Compound, Symmetry, Case, Theory, Calculated smallest direct gap [eV]
Mg2 Sn1 Te4 Tl2, C2/m, -, mBJ, 1.568
GaAlB2P4, Amm2, -, HSE06, 1.424
In2Al3As5, I-4m2, at 3 GPa, r2SCANh, 2.132
PdPbF6, R-3, -2% biaxial strain in the (0001) plane, GW (G₀W₀@HSE06), 5.580
CaMg2Sb2, P-3m1, -, HSE06, 2.053
ordered BeS₀.₂Te₀.₈, R3m, -, r2SCAN0, 3.691
Br1 H1 I1 Y1, P6₃mc, pressurized to 3 GPa, evGW@r2SCAN, 5.320
B1 Ga1 Li2 S4, I4̄, with the lattice vectors of Li₂ScBS₄, HSE12s+SOC, 4.496
K1 Li1 Na1 Sb1, R3m, -, HSEsol, 0.710
TlNaCu2Se2, P-3m1, -, B3PW91, 1.434
MgCdSTe, Pmm2, -, revPBE0, 2.677
Hf1 Se3, P2₁/m, "[100], [010] shear strain component = +1.5%", v2-sregTM, 0.785
β-KrF₂, P4₂/mnm, pressurized to 1.5 GPa, DD-PBE0, 7.162
3R-MoS2, R3m, -2.4% biaxial strain in the (0001) plane, GAM, 1.960
Ag1 As1 Ba2, R3m, -, HSE06, 1.337
O6 Sc2 Sr3, I4/mmm, "biaxially strained by +2.4% in the (001) plane, cell otherwise fixed", HSE06, 4.055